Simulation summary

O vacancy with 2 added H atoms near the amorphous HfO2/amorphous SiO2 interface, in the amorphous SiO2, 0.8 Å away from interface 1
functional: TASK
remark: one site in one model; shallow levels aren't counted; the passivant doesn't stay bonded at the defect
stable charge state at the VBM of amorphous HfO2: 4 e
stable charge state with the Fermi level at the conduction band minimum of a-HfO2: 0.00 e